First-principles data

crystal; system; method; remark; result
a-In-Ga-O (cation ratio In:Ga = 1:5); "Ga atom (bonded to 6 O; 3.61 Å from the defect) at an O vacancy (charge +2; the missing O was bonded to 1 In and 3 Ga; nearest metals In at 2.0 Å, Ga at 2.2 Å, Ga at 2.4 Å, Ga at 2.8 Å and Ga at 3.3 Å)"; DFT (r2SCAN); "such values missed their lab check; a learned potential made the glass; includes a lasting rearrangement of the glass"; "⁷¹Ga quadrupole coupling C_Q (eQV_zz/h) 14.9 MHz; asymmetry η_Q of the quadrupole coupling tensor 0.48"
a-In-Zn-O (cation ratio In:Zn = 5:1); O atom (bonded to 3 In and 1 Zn at 2.05 to 2.16 Å), quenched, defect-free, sample ID 1; r2SCAN with semicore states; "such values missed their lab check; a learned potential made the glass"; C_Q(¹⁷O) -1.68 MHz
Sb filling a single Ni vacancy 0.7 Å beneath the δ-Ni2Si(100) surface with Ni termination; off-site relaxation of Sb, indices for a cell with b < a < c; BEEF-vdW on rescaled rev-vdW-DF2 geometries; "the same calculation in rev-vdW-DF2 missed its lab check on pure metals; reference state: a host atom moved far off its site; reference state: metastable, as a structure with a displaced host atom lies lower"; segregation energy ΔE_seg referenced to a like site 3.8 Å beneath the surface (negative values favour this site) -3.13 eV
otherwise H-passivated Si(110) surface; reaction SiHCl3(g) → SiHCl2* + Cl* (dissociative adsorption) at two bonded surface atoms (bare Si and bare Si), lateral cell area of 1.25 nm²; r2SCAN+rVV10; -; "zero-point vibrational energy (ZPVE) correction to the barrier height, measured from the adsorbed state 0.00 eV; zero-point vibrational contribution to the energy of the activated complex, relative to the separated reactants 0.01 eV; ZPE correction to the adsorption energy of the unreacted adsorbed state 0.01 eV; zero-point energy correction to the reaction energy from the separated reactants to the product 0.04 eV"
N-doped Si (Fd-3m, 7.7×10²⁰ cm⁻³, 1.56 at.% substitutional N); ordered neutral dopants, r2SCAN lattice parameters of the pristine host, site symmetry 3m, spin-orbit coupling neglected; LAK on r2SCAN geometries; "not checked against measurements; another form is close in energy, and other methods may prefer it; one dopant per cell can't show mixed charge states"; number of free carriers each dopant contributes to the host bands 0.00
β-silicon nitride; C_{N}, Wyckoff position 2c, coordinated by 3 Si at an average distance of 1.73 Å; DD-RSH-CAM; -; "shortest C–N bond length, q = +1 1.67 Å; carbon displacement from the lattice site in the +1 charge state 0.63 Å; shortest C–Si bond length, q = 0 1.82 Å; carbon displacement from the lattice site in the 0 charge state 0.00 Å; shortest C–Si bond length, q = -1 1.74 Å; carbon displacement from the lattice site in the -1 charge state 0.00 Å"
B2(ads) → 2 B(ads) on Mo(321); -; harmonic transition-state theory on r2SCAN+rVV10//rev-vdW-DF2; the same calculation in rev-vdW-DF2 missed its lab check on barriers; "log10(k_f/s⁻¹) at 200 °C 0.9; log10(k_f/s⁻¹) at 300 °C 3.0; log10(k_f/s⁻¹) at 400 °C 4.5; log10 of the reverse rate constant in s⁻¹ at 300 °C, per site at unit coverages 4.5"
m-hafnium dioxide; Ir_{i}, total spin moment of 1 μB in the +2 charge state and 0 μB in the +1 charge state; HSE06 + one-dimensional multiphonon theory; "the host also self-traps holes; from an extrapolated curve; depends on where the coupling is taken; such values missed their lab check badly, and real capture can be far faster"; "direct non-radiative multiphonon capture cross-section for holes at 300 K, defect initially in charge state +1 1.9e-22 cm²; direct non-radiative multiphonon capture cross-section for holes at 150 K, defect initially in charge state +1 3.4e-24 cm²; direct non-radiative multiphonon capture cross-section for holes at 450 K, defect initially in charge state +1 3.7e-21 cm²; hole capture coefficient C_p at 300 K by direct multiphonon capture, initial charge state +1 1.3e-15 cm³/s; activation energy of the hole capture cross section near 300 K for charge state +1 0.18 eV"